DFT results

Formula, System, Method, Remark, Result
"In-Ga-Zn oxide (amorphous, 1:1:2 metal atomic ratio)", "O atom (neighbours Ga at 1.85 Å (which has 4 O), Zn at 1.96 Å (4 O), Zn at 2.06 Å (4 O), In at 2.27 Å (6 O); 2.86 Å from the defect) at an O vacancy (charge +2; the missing O was bonded to 1 In, 1 Ga and 2 Zn; nearest metals Zn at 2.4 Å, In at 2.4 Å, Zn at 2.6 Å, Ga at 2.8 Å and Ga at 3.6 Å), 1 eV broadening, energy scale calibrated to ZnO's measured peak", LAK with a full core hole on r²SCAN geometries, such values missed their lab check; a learned potential made the glass; includes a lasting rearrangement of the glass, oxygen K-edge photoabsorption onset (defined by σ reaching 0.25 Mb) 531.88 eV; centre of gravity of the oxygen K-edge X-ray absorption spectrum over 528–548 eV 538.70 eV; O K-edge NEXAFS peak position (1st of 4) 534.0 eV; energy of the 2nd of 4 peaks in the O K-edge XANES 536.2 eV; energy of the 3rd of 4 absorption maxima at the oxygen K edge 538.4 eV; O K-edge NEXAFS peak position (4th of 4) 543.2 eV
"In-Ga-Zn oxide (amorphous, 1:3:2 metal atomic ratio)", "O atom (of a hydroxyl; neighbours Ga at 2.05 Å (which has 5 O), In at 2.28 Å (5 O), In at 2.34 Å (6 O); H at 0.991 Å; 0.99 Å from the defect) at interstitial H (charge +1; as a hydroxyl; nearest metals Ga at 2.4 Å, Zn at 2.6 Å, In at 2.6 Å, Ga at 2.7 Å and Zn at 2.9 Å), 1 eV broadening, energy scale calibrated to ZnO's measured peak", LAK with a full core hole on r²SCAN geometries, such values missed their lab check; a learned potential made the glass, oxygen K-edge photoabsorption onset (defined by σ reaching 0.25 Mb) 533.49 eV; centre of gravity of the oxygen K-edge X-ray absorption spectrum over 528–548 eV 539.40 eV; O K-edge NEXAFS peak position (1st of 3) 536.6 eV; energy of the 2nd of 3 peaks in the O K-edge XANES 538.9 eV; energy of the 3rd of 3 absorption maxima at the oxygen K edge 541.8 eV
amorphous-phase InGaZnO₄, "O atom (neighbours Ga at 1.92 Å (which has 4 O), Zn at 1.97 Å (4 O), In at 2.13 Å (5 O), Zn at 2.25 Å (5 O); 2.48 Å from the defect) at an O vacancy (charge 0; the missing O was bonded to 3 In and 1 Ga; nearest metals Ga at 1.8 Å, In at 2.0 Å, In at 2.3 Å, In at 2.6 Å and Ga at 3.6 Å), 1 eV broadening, energy scale calibrated to ZnO's measured peak", r²SCAN with half a core hole, such values missed their lab check; a learned potential made the glass; it may ionize in a larger cell, oxygen K-edge photoabsorption onset (defined by σ reaching 0.25 Mb) 531.31 eV; centre of gravity of the oxygen K-edge X-ray absorption spectrum over 528–548 eV 538.73 eV; O K-edge NEXAFS peak position (1st of 3) 532.3 eV; energy of the 2nd of 3 peaks in the O K-edge XANES 534.5 eV; energy of the 3rd of 3 absorption maxima at the oxygen K edge 541.0 eV
amorphous-phase In₂O₃, "O atom (neighbours In at 2.08 Å (which has 5 O), In at 2.11 Å (5 O), In at 2.19 Å (6 O)), defect-free, quenched sample 2, 1 eV broadening, energy scale calibrated to ZnO's measured peak", r²SCAN with a full core hole, such values missed their lab check; a learned potential made the glass, oxygen K-edge photoabsorption onset (defined by σ reaching 0.25 Mb) 530.92 eV; centre of gravity of the oxygen K-edge X-ray absorption spectrum over 528–548 eV 538.31 eV; O K-edge NEXAFS peak position (1st of 5) 532.7 eV; energy of the 2nd of 5 peaks in the O K-edge XANES 535.3 eV; energy of the 3rd of 5 absorption maxima at the oxygen K edge 536.8 eV; O K-edge NEXAFS peak position (4th of 5) 545.1 eV
"In-Ga-Zn oxide (amorphous, 1:2:1 metal atomic ratio)", "O atom (neighbours Ga at 1.83 Å (which has 4 O), Ga at 1.89 Å (4 O), Zn at 1.92 Å (4 O); 2.41 Å from the defect) at an O vacancy (charge 0; the missing O was bonded to 3 Ga; nearest metals Ga at 1.5 Å, Ga at 1.7 Å, Ga at 2.6 Å, Ga at 3.4 Å and Zn at 3.4 Å), 1 eV broadening, energy scale calibrated to ZnO's measured peak", r²SCAN with half a core hole, such values missed their lab check; a learned potential made the glass, oxygen K-edge photoabsorption onset (defined by σ reaching 0.25 Mb) 532.95 eV; centre of gravity of the oxygen K-edge X-ray absorption spectrum over 528–548 eV 539.26 eV; O K-edge NEXAFS peak position (1st of 3) 536.2 eV; energy of the 2nd of 3 peaks in the O K-edge XANES 540.1 eV; energy of the 3rd of 3 absorption maxima at the oxygen K edge 546.9 eV
"In-Ga-Zn oxide (amorphous, 5:1:3 metal atomic ratio)", O atom (of those within 4 Å) whose 1s level changes most at an O vacancy (charge +2), r²SCAN with a full core hole, such values missed their lab check; a learned potential made the glass; some sites aren't minima in HSE06; some sites include a lasting rearrangement of the glass, "O K-edge XAS onset energy averaged over 16 sites (at a cross section of 0.25 Mb, broadened by 1 eV, aligned to the experimental ZnO peak) 531.55 eV; minimum O K-edge absorption onset over 16 sites (cross-section threshold 0.25 Mb, 1 eV broadening, calibrated to the measured ZnO peak) 530.99 eV; highest O K-edge XAS onset energy among 16 sites (at a cross section of 0.25 Mb, broadened by 1 eV, aligned to the experimental ZnO peak) 532.24 eV; site-to-site variation in the oxygen K-edge onset (1σ, 16 sites) 0.40 eV; mean O K-edge onset energy of the 3 sites coordinated by 2 In and 2 Zn (at a cross section of 0.25 Mb, 1 eV broadening, aligned to the experimental ZnO peak) 531.08 eV; mean O K-edge onset energy of the 4 sites coordinated by 3 In and 1 Zn (at a cross section of 0.25 Mb, 1 eV broadening, aligned to the experimental ZnO peak) 531.62 eV"
amorphous Ga2O3, "O atom (neighbours Ga at 1.84 Å (which has 4 O), Ga at 1.95 Å (5 O), Ga at 1.99 Å (6 O)), defect-free, quenched sample 1, 1 eV broadening, energy scale calibrated to ZnO's measured peak", r²SCAN with a full core hole, such values missed their lab check; a learned potential made the glass, oxygen K-edge photoabsorption onset (defined by σ reaching 0.25 Mb) 532.88 eV; centre of gravity of the oxygen K-edge X-ray absorption spectrum over 528–548 eV 538.86 eV; O K-edge NEXAFS peak position (1st of 2) 534.4 eV; energy of the 2nd of 2 peaks in the O K-edge XANES 539.4 eV
"In-Ga-Zn oxide (amorphous, 2:1:2 metal atomic ratio)", "O atom (neighbours Ga at 1.78 Å (which has 4 O), Ga at 1.91 Å (5 O), In at 2.15 Å (6 O)), defect-free, quenched sample 4, 1 eV broadening, energy scale calibrated to ZnO's measured peak", LAK with a full core hole on r²SCAN geometries, such values missed their lab check; a learned potential made the glass, oxygen K-edge photoabsorption onset (defined by σ reaching 0.25 Mb) 532.44 eV; centre of gravity of the oxygen K-edge X-ray absorption spectrum over 528–548 eV 539.03 eV; O K-edge NEXAFS peak position (1st of 3) 534.3 eV; energy of the 2nd of 3 peaks in the O K-edge XANES 537.9 eV; energy of the 3rd of 3 absorption maxima at the oxygen K edge 541.7 eV
"In-Ga-Zn oxide (amorphous, 3:1:1 metal atomic ratio)", "O atom (neighbours Ga at 1.84 Å (which has 5 O), In at 2.08 Å (6 O), In at 2.14 Å (6 O)), defect-free, quenched sample 1, 1 eV broadening, energy scale calibrated to ZnO's measured peak", r²SCAN with half a core hole, such values missed their lab check; a learned potential made the glass, oxygen K-edge photoabsorption onset (defined by σ reaching 0.25 Mb) 531.83 eV; centre of gravity of the oxygen K-edge X-ray absorption spectrum over 528–548 eV 538.76 eV; energy position E_max of the only O K-edge XAS maximum 538.8 eV
amorphous In-Ga oxide (In:Ga = 3:1), "O atom (neighbours In at 2.01 Å (which has 4 O), In at 2.08 Å (6 O), In at 2.11 Å (5 O)), defect-free, quenched sample 2, 1 eV broadening, energy scale calibrated to ZnO's measured peak", r²SCAN with a full core hole, such values missed their lab check; a learned potential made the glass, oxygen K-edge photoabsorption onset (defined by σ reaching 0.25 Mb) 530.82 eV; centre of gravity of the oxygen K-edge X-ray absorption spectrum over 528–548 eV 538.51 eV; O K-edge NEXAFS peak position (1st of 5) 533.0 eV; energy of the 2nd of 5 peaks in the O K-edge XANES 535.3 eV; energy of the 3rd of 5 absorption maxima at the oxygen K edge 538.8 eV; O K-edge NEXAFS peak position (4th of 5) 543.6 eV
amorphous In-Ga-Zn oxide (In:Ga:Zn = 1:1:4), "O atom (neighbours Zn at 1.96 Å (which has 4 O), In at 2.06 Å (5 O), Zn at 2.07 Å (5 O), Zn at 2.24 Å (5 O)), defect-free, quenched sample 3, 1 eV broadening, energy scale calibrated to ZnO's measured peak", LAK with a full core hole on r²SCAN geometries, such values missed their lab check; a learned potential made the glass, oxygen K-edge photoabsorption onset (defined by σ reaching 0.25 Mb) 531.30 eV; centre of gravity of the oxygen K-edge X-ray absorption spectrum over 528–548 eV 538.20 eV; O K-edge NEXAFS peak position (1st of 3) 533.9 eV; energy of the 2nd of 3 peaks in the O K-edge XANES 536.7 eV; energy of the 3rd of 3 absorption maxima at the oxygen K edge 539.4 eV
"In-Ga-Zn oxide (amorphous, 10:1:1 metal atomic ratio)", "O atom (neighbours Ga at 1.88 Å (which has 4 O), In at 2.05 Å (5 O), Zn at 2.18 Å (5 O), In at 2.22 Å (6 O)), defect-free, quenched sample 4, 1 eV broadening, energy scale calibrated to ZnO's measured peak", r²SCAN with a full core hole, such values missed their lab check; a learned potential made the glass, oxygen K-edge photoabsorption onset (defined by σ reaching 0.25 Mb) 532.23 eV; centre of gravity of the oxygen K-edge X-ray absorption spectrum over 528–548 eV 538.62 eV; energy position E_max of the only O K-edge XAS maximum 535.5 eV
amorphous indium zinc oxide with an atomic In:Zn ratio of 1:1, "O atom (neighbours Zn at 1.92 Å (which has 4 O), Zn at 1.96 Å (4 O), Zn at 2.04 Å (5 O), In at 2.21 Å (5 O)), defect-free, quenched sample 4, 1 eV broadening, energy scale calibrated to ZnO's measured peak", r²SCAN with half a core hole, such values missed their lab check; a learned potential made the glass, oxygen K-edge photoabsorption onset (defined by σ reaching 0.25 Mb) 531.44 eV; centre of gravity of the oxygen K-edge X-ray absorption spectrum over 528–548 eV 538.88 eV; O K-edge NEXAFS peak position (1st of 3) 534.3 eV; energy of the 2nd of 3 peaks in the O K-edge XANES 536.8 eV; energy of the 3rd of 3 absorption maxima at the oxygen K edge 541.3 eV
amorphous In-Ga-Zn oxide (In:Ga:Zn = 4:1:1), "O atom (neighbours Ga at 1.90 Å (which has 6 O), Zn at 1.96 Å (5 O), In at 2.02 Å (5 O); 3.18 Å from the defect) at an O vacancy (charge +2; the missing O was bonded to 3 In and 1 Zn; nearest metals In at 2.4 Å, In at 2.6 Å, Zn at 2.6 Å, In at 2.7 Å and In at 3.3 Å), 1 eV broadening, energy scale calibrated to ZnO's measured peak", r²SCAN with a full core hole, such values missed their lab check; a learned potential made the glass, oxygen K-edge photoabsorption onset (defined by σ reaching 0.25 Mb) 531.06 eV; centre of gravity of the oxygen K-edge X-ray absorption spectrum over 528–548 eV 538.95 eV; O K-edge NEXAFS peak position (1st of 3) 531.7 eV; energy of the 2nd of 3 peaks in the O K-edge XANES 534.6 eV; energy of the 3rd of 3 absorption maxima at the oxygen K edge 539.1 eV
amorphous In-Ga-Zn oxide (In:Ga:Zn = 2:1:1), "O atom (neighbours Zn at 1.90 Å (which has 4 O), In at 2.09 Å (6 O), In at 2.15 Å (7 O)), defect-free, quenched sample 2, 1 eV broadening, energy scale calibrated to ZnO's measured peak", LAK with a full core hole on r²SCAN geometries, such values missed their lab check; a learned potential made the glass, oxygen K-edge photoabsorption onset (defined by σ reaching 0.25 Mb) 531.58 eV; centre of gravity of the oxygen K-edge X-ray absorption spectrum over 528–548 eV 538.37 eV; O K-edge NEXAFS peak position (1st of 5) 533.1 eV; energy of the 2nd of 5 peaks in the O K-edge XANES 537.7 eV; energy of the 3rd of 5 absorption maxima at the oxygen K edge 539.1 eV; O K-edge NEXAFS peak position (4th of 5) 543.8 eV
amorphous In-Ga-Zn oxide (In:Ga:Zn = 3:1:2), "O atom (neighbours Zn at 1.97 Å (which has 4 O), In at 2.10 Å (6 O), In at 2.16 Å (5 O), In at 2.31 Å (5 O)), defect-free, quenched sample 1, 1 eV broadening, energy scale calibrated to ZnO's measured peak", LAK with a full core hole on r²SCAN geometries, such values missed their lab check; a learned potential made the glass, oxygen K-edge photoabsorption onset (defined by σ reaching 0.25 Mb) 531.60 eV; centre of gravity of the oxygen K-edge X-ray absorption spectrum over 528–548 eV 538.45 eV; O K-edge NEXAFS peak position (1st of 3) 533.0 eV; energy of the 2nd of 3 peaks in the O K-edge XANES 535.7 eV; energy of the 3rd of 3 absorption maxima at the oxygen K edge 539.8 eV
"In-Ga-Zn oxide (amorphous, 1:3:6 metal atomic ratio)", "O atom (neighbours Ga at 1.78 Å (which has 4 O), Ga at 1.80 Å (4 O), Zn at 2.16 Å (5 O)), defect-free, quenched sample 2, 1 eV broadening, energy scale calibrated to ZnO's measured peak", r²SCAN with a full core hole, such values missed their lab check; a learned potential made the glass, oxygen K-edge photoabsorption onset (defined by σ reaching 0.25 Mb) 532.51 eV; centre of gravity of the oxygen K-edge X-ray absorption spectrum over 528–548 eV 539.16 eV; O K-edge NEXAFS peak position (1st of 4) 534.3 eV; energy of the 2nd of 4 peaks in the O K-edge XANES 537.0 eV; energy of the 3rd of 4 absorption maxima at the oxygen K edge 539.7 eV; O K-edge NEXAFS peak position (4th of 4) 546.3 eV